Simulation summary

| crystal | symmetry | case | theory | remark | hole mobility at 300 K (in the strained plane, on average) [cm²/(V s)] | hole mobility at 300 K (normal to the strained plane) [cm²/(V s)] |
|---|---|---|---|---|---|---|
| InScN2 | I41/amd | ε_biax = +1.5% in the (001) plane | PBEsol on HSE06 bands with spin–orbit coupling | doubtful | 112.1 | 5.745 |